Computed values

Q: What does r2SCAN meta-GGA give for WNi6Pd (space group P4/mmm) (remark: metallic, and in good metals electrons carry most of the heat)?
A: The bulk over shear modulus is 2.31, the longitudinal sound speed is 5.60 km/s, the transverse sound speed is 2.93 km/s, the mean sound speed is 3.28 km/s, the Debye temperature is 431 K and the minimum lattice thermal conductivity is 1.2 W/(m K).

Task: estimate the r2SCAN meta-GGA result for indium aluminum ruthenium oxide (InAlRuO<sub>6</sub>) (space group P-31c) (remark: metallic, and in good metals electrons carry most of the heat).
Answer: bulk over shear modulus 2.17, longitudinal sound speed 7.13 km/s, transverse sound speed 3.81 km/s, mean sound speed 4.26 km/s, Debye temperature 573 K and minimum lattice thermal conductivity 1.7 W/(m K)

Q: What does r2SCAN+rVV10 give for yellow-phase RbSnI<sub>3</sub> (space group Pnma)?
A: The bulk over shear modulus is 2.15, the longitudinal sound speed is 2.42 km/s, the transverse sound speed is 1.29 km/s, the mean sound speed is 1.45 km/s, the Debye temperature is 125 K and the minimum lattice thermal conductivity is 0.23 W/(m K).

Q: What does r2SCAN+rVV10 give for Ba6 O2 Sb3 (space group I4/mmm) (remark: metallic, and in good metals electrons carry most of the heat)?
A: The bulk over shear modulus is 2.38, the longitudinal sound speed is 3.31 km/s, the transverse sound speed is 1.72 km/s, the mean sound speed is 1.92 km/s, the Debye temperature is 174 K and the minimum lattice thermal conductivity is 0.35 W/(m K).

Task: estimate the r2SCAN+U+rVV10 result for cesium manganese chloride (Cs<sub>4</sub>Mn<sub>3</sub>Cl<sub>10</sub>) (space group I4/mmm).
Answer: bulk over shear modulus 2.57, longitudinal sound speed 3.56 km/s, transverse sound speed 1.80 km/s, mean sound speed 2.02 km/s, Debye temperature 197 K and minimum lattice thermal conductivity 0.43 W/(m K)

Q: What does r2SCAN meta-GGA give for calcium copper oxide (CaCu<sub>3</sub>O<sub>4</sub>) (space group Pm-3n)?
A: The bulk over shear modulus is 2.38, the longitudinal sound speed is 6.76 km/s, the transverse sound speed is 3.51 km/s, the mean sound speed is 3.93 km/s, the Debye temperature is 532 K and the minimum lattice thermal conductivity is 1.6 W/(m K).

Q: What does r2SCAN+rVV10 give for C12H34Cl2N4O2P2Pt (space group P-1)?
A: The bulk over shear modulus is 2.31, the longitudinal sound speed is 3.30 km/s, the transverse sound speed is 1.73 km/s, the mean sound speed is 1.94 km/s, the Debye temperature is 275 K and the minimum lattice thermal conductivity is 0.86 W/(m K).

Task: estimate the r2SCAN+rVV10 result for GaSbTe3 (space group P21/m).
Answer: bulk over shear modulus 1.86, longitudinal sound speed 2.59 km/s, transverse sound speed 1.45 km/s, mean sound speed 1.61 km/s, Debye temperature 149 K and minimum lattice thermal conductivity 0.30 W/(m K)

Q: What does r2SCAN meta-GGA give for intermetallic Sc<sub>2</sub>AgAl (space group Fm-3m) (remark: metallic, and in good metals electrons carry most of the heat)?
A: The bulk over shear modulus is 2.07, the longitudinal sound speed is 5.47 km/s, the transverse sound speed is 2.96 km/s, the mean sound speed is 3.31 km/s, the Debye temperature is 363 K and the minimum lattice thermal conductivity is 0.86 W/(m K).

Task: estimate the r2SCAN meta-GGA result for Hf2ZrZn3 (space group P4/mmm) (remark: metallic, and in good metals electrons carry most of the heat).
Answer: bulk over shear modulus 2.24, longitudinal sound speed 4.42 km/s, transverse sound speed 2.34 km/s, mean sound speed 2.61 km/s, Debye temperature 298 K and minimum lattice thermal conductivity 0.74 W/(m K)

Task: estimate the r2SCAN meta-GGA result for intermetallic MgRhCuAg (space group F-43m) (remark: metallic, and in good metals electrons carry most of the heat).
Answer: bulk over shear modulus 2.84, longitudinal sound speed 4.73 km/s, transverse sound speed 2.31 km/s, mean sound speed 2.60 km/s, Debye temperature 317 K and minimum lattice thermal conductivity 0.87 W/(m K)

Q: What does r2SCAN meta-GGA give for intermetallic WIr<sub>3</sub>Ga<sub>2</sub> (space group P4/mmm) (remark: metallic, and in good metals electrons carry most of the heat)?
A: The bulk over shear modulus is 2.36, the longitudinal sound speed is 4.95 km/s, the transverse sound speed is 2.57 km/s, the mean sound speed is 2.88 km/s, the Debye temperature is 354 K and the minimum lattice thermal conductivity is 0.96 W/(m K).

Q: What does r2SCAN meta-GGA give for intermetallic Mg<sub>6</sub>Pd<sub>5</sub>In (space group Immm) (remark: metallic, and in good metals electrons carry most of the heat)?
A: The bulk over shear modulus is 3.12, the longitudinal sound speed is 4.46 km/s, the transverse sound speed is 2.11 km/s, the mean sound speed is 2.38 km/s, the Debye temperature is 277 K and the minimum lattice thermal conductivity is 0.74 W/(m K).

Task: estimate the r2SCAN meta-GGA result for WNi2Rh6 (space group C2/m) (remark: metallic, and in good metals electrons carry most of the heat).
Answer: bulk over shear modulus 2.04, longitudinal sound speed 5.91 km/s, transverse sound speed 3.22 km/s, mean sound speed 3.59 km/s, Debye temperature 451 K and minimum lattice thermal conductivity 1.2 W/(m K)

Task: estimate the r2SCAN meta-GGA result for platinum gallium oxide (Pt<sub>2</sub>Ga<sub>2</sub>O<sub>7</sub>) (space group Fd-3m).
Answer: bulk over shear modulus 2.21, longitudinal sound speed 6.18 km/s, transverse sound speed 3.28 km/s, mean sound speed 3.67 km/s, Debye temperature 502 K and minimum lattice thermal conductivity 1.5 W/(m K)

Task: estimate the r2SCAN meta-GGA result for 9R-BaSiO<sub>3</sub>.
Answer: bulk over shear modulus 1.57, longitudinal sound speed 6.80 km/s, transverse sound speed 3.99 km/s, mean sound speed 4.43 km/s, Debye temperature 578 K and minimum lattice thermal conductivity 1.6 W/(m K)

Task: estimate the r2SCAN meta-GGA result for Y3IrAl3Sn2 (space group P-62m) (remark: metallic, and in good metals electrons carry most of the heat).
Answer: bulk over shear modulus 1.42, longitudinal sound speed 5.10 km/s, transverse sound speed 3.07 km/s, mean sound speed 3.40 km/s, Debye temperature 362 K and minimum lattice thermal conductivity 0.80 W/(m K)

Q: What does r2SCAN meta-GGA give for YScV2O8 (space group I-4m2)?
A: The bulk over shear modulus is 2.75, the longitudinal sound speed is 7.41 km/s, the transverse sound speed is 3.67 km/s, the mean sound speed is 4.12 km/s, the Debye temperature is 528 K and the minimum lattice thermal conductivity is 1.5 W/(m K).

Task: estimate the r2SCAN meta-GGA result for Fe4Pt5Al (space group P4/mmm) (remark: metallic, and in good metals electrons carry most of the heat).
Answer: bulk over shear modulus 2.32, longitudinal sound speed 4.81 km/s, transverse sound speed 2.52 km/s, mean sound speed 2.81 km/s, Debye temperature 348 K and minimum lattice thermal conductivity 0.94 W/(m K)

Q: What does r2SCAN+rVV10 give for Pd3In2Bi2 (space group R-3m) (remark: metallic, and in good metals electrons carry most of the heat)?
A: The bulk over shear modulus is 2.89, the longitudinal sound speed is 2.93 km/s, the transverse sound speed is 1.42 km/s, the mean sound speed is 1.60 km/s, the Debye temperature is 171 K and the minimum lattice thermal conductivity is 0.41 W/(m K).

Q: What does r2SCAN meta-GGA give for scandium hafnium nitride (Sc<sub>4</sub>HfN<sub>5</sub>) (space group Immm) (remark: metallic, and in good metals electrons carry most of the heat)?
A: The bulk over shear modulus is 1.27, the longitudinal sound speed is 8.62 km/s, the transverse sound speed is 5.35 km/s, the mean sound speed is 5.90 km/s, the Debye temperature is 780 K and the minimum lattice thermal conductivity is 2.1 W/(m K).

Q: What does r2SCAN meta-GGA give for intermetallic BaMg<sub>4</sub>Zn (space group Pmma) (remark: metallic, and in good metals electrons carry most of the heat)?
A: The bulk over shear modulus is 1.87, the longitudinal sound speed is 4.03 km/s, the transverse sound speed is 2.25 km/s, the mean sound speed is 2.51 km/s, the Debye temperature is 248 K and the minimum lattice thermal conductivity is 0.52 W/(m K).

Q: What does r2SCAN meta-GGA give for intermetallic Pt<sub>3</sub>AgZn<sub>2</sub> (space group P4/mmm) (remark: metallic, and in good metals electrons carry most of the heat)?
A: The bulk over shear modulus is 3.13, the longitudinal sound speed is 4.14 km/s, the transverse sound speed is 1.96 km/s, the mean sound speed is 2.20 km/s, the Debye temperature is 267 K and the minimum lattice thermal conductivity is 0.74 W/(m K).

Q: What does r2SCAN meta-GGA give for Y3Ni4Zn2 (space group C2/m) (remark: metallic, and in good metals electrons carry most of the heat)?
A: The bulk over shear modulus is 2.93, the longitudinal sound speed is 4.67 km/s, the transverse sound speed is 2.26 km/s, the mean sound speed is 2.54 km/s, the Debye temperature is 291 K and the minimum lattice thermal conductivity is 0.76 W/(m K).

Task: estimate the r2SCAN meta-GGA result for EuGe2-type CaSi2 (space group P-3m1) (remark: metallic, and in good metals electrons carry most of the heat).
Answer: bulk over shear modulus 1.67, longitudinal sound speed 6.86 km/s, transverse sound speed 3.96 km/s, mean sound speed 4.40 km/s, Debye temperature 471 K and minimum lattice thermal conductivity 1.1 W/(m K)

Task: estimate the r2SCAN meta-GGA result for sodium barium palladium hydride (NaBaPdH<sub>3</sub>) (space group P6<sub>3</sub>/mmc).
Answer: bulk over shear modulus 2.84, longitudinal sound speed 3.48 km/s, transverse sound speed 1.71 km/s, mean sound speed 1.92 km/s, Debye temperature 226 K and minimum lattice thermal conductivity 0.60 W/(m K)

Task: estimate the r2SCAN meta-GGA result for Y3ScIn4 (space group P4/mmm) (remark: metallic, and in good metals electrons carry most of the heat).
Answer: bulk over shear modulus 2.47, longitudinal sound speed 3.94 km/s, transverse sound speed 2.02 km/s, mean sound speed 2.27 km/s, Debye temperature 229 K and minimum lattice thermal conductivity 0.51 W/(m K)

Task: estimate the r2SCAN meta-GGA result for Sr2Ca6Pd (space group Fm-3m) (remark: metallic, and in good metals electrons carry most of the heat).
Answer: bulk over shear modulus 1.89, longitudinal sound speed 3.63 km/s, transverse sound speed 2.02 km/s, mean sound speed 2.25 km/s, Debye temperature 193 K and minimum lattice thermal conductivity 0.35 W/(m K)

Q: What does r2SCAN meta-GGA give for YZr (space group Cmcm) (remark: metallic, and in good metals electrons carry most of the heat)?
A: The bulk over shear modulus is 1.65, the longitudinal sound speed is 4.45 km/s, the transverse sound speed is 2.58 km/s, the mean sound speed is 2.86 km/s, the Debye temperature is 281 K and the minimum lattice thermal conductivity is 0.58 W/(m K).

Task: estimate the r2SCAN meta-GGA result for intermetallic Ca<sub>3</sub>Ag<sub>3</sub>Zn<sub>2</sub> (space group Cmcm) (remark: metallic, and in good metals electrons carry most of the heat).
Answer: bulk over shear modulus 2.58, longitudinal sound speed 3.80 km/s, transverse sound speed 1.92 km/s, mean sound speed 2.15 km/s, Debye temperature 225 K and minimum lattice thermal conductivity 0.52 W/(m K)

Task: estimate the r2SCAN meta-GGA result for intermetallic BaPdZn<sub>2</sub> (space group Cmcm) (remark: metallic, and in good metals electrons carry most of the heat).
Answer: bulk over shear modulus 2.36, longitudinal sound speed 3.37 km/s, transverse sound speed 1.75 km/s, mean sound speed 1.96 km/s, Debye temperature 204 K and minimum lattice thermal conductivity 0.47 W/(m K)

Q: What does r2SCAN meta-GGA give for intermetallic Ca<sub>3</sub>Rh<sub>2</sub>Ag (space group P4/mmm) (remark: metallic, and in good metals electrons carry most of the heat)?
A: The bulk over shear modulus is 2.23, the longitudinal sound speed is 4.09 km/s, the transverse sound speed is 2.17 km/s, the mean sound speed is 2.42 km/s, the Debye temperature is 260 K and the minimum lattice thermal conductivity is 0.61 W/(m K).